With r2SCAN meta-GGA, we obtain for AlPO₃Se in P1, No. 1 a static dielectric constant κ of 4.9.
With DFT (PBEsol), we obtain for KAg3SnSe4 in P-43m (remark: doubtful) a static dielectric constant κ of 11.3.
Calculations on LiTaIrAl in F-43m, No. 216 with DFT (PBEsol) yield a static dielectric constant κ of 33.1.
Calculations on In₂Te₅ in I4/m, No. 87 with r2SCAN meta-GGA yield a static dielectric constant κ of 20.8.
With DFT (PBEsol), we obtain for BaSrInRh3O8 in R3m (remark: doubtful) a static dielectric constant κ of 12.3.
Calculations on ordered BaSe₀.₈Te₀.₂ in Immm, No. 71 with DFT (PBEsol) yield a static dielectric constant κ of 14.1.
Calculations on SrLa₂Te₂F₄ in I4/mmm, No. 139 with DFT (PBEsol) (remark: doubtful) yield a static dielectric constant κ of 16.4.
With r²SCAN+D3(BJ)-ATM, we obtain for HfGeO₄ in I4₁/amd, No. 141 a static dielectric constant κ of 13.5.
With r2SCAN meta-GGA, we obtain for KO₂Cl in Cmcm, No. 63 a static dielectric constant κ of 6.5.
Calculations on Na₂PbCdCl₆ in R3, No. 146 (ε_[1-100] = +1.5%, uniaxial) with r2SCAN meta-GGA yield a static dielectric constant κ of 10.1.
With DFT (PBEsol), we obtain for orthorhombic ZnGeN₂ (+0.75% biaxial strain parallel to (001)) a static dielectric constant κ of 10.8.
Calculations on MgGaAlSeS₂Te in P1, No. 1 (+0.8% biaxial strain parallel to (001)) with r2SCAN meta-GGA yield a static dielectric constant κ of 8.3.
Calculations on KTlPb₂Cl₆ in R3, No. 146 (ε_biax = +3% in the (10-10) plane, all other strains zero) with r2SCAN meta-GGA yield a static dielectric constant κ of 25.5.
Calculations on ordered Mg₀.₂₅Zn₀.₇₅GeO₃ in C2, No. 5 with r2SCAN meta-GGA yield a static dielectric constant κ of 10.1.
With DFT (PBEsol), we obtain for ordered Mg₀.₂₅Zn₀.₇₅S₀.₇₅Se₀.₂₅ in Amm2, No. 38 (-1% biaxial strain parallel to (001)) a static dielectric constant κ of 8.7.
In the lab, As2O3 (senarmontite type, Fd-3m) at ambient pressure shows a static permittivity of 3.3. Calculations on As₂O₃ in P31c, No. 159 (P = 10 GPa) with r2SCAN meta-GGA (remark: doubtful: two programs disagree under PBEsol) yield a static dielectric constant κ of 13.5.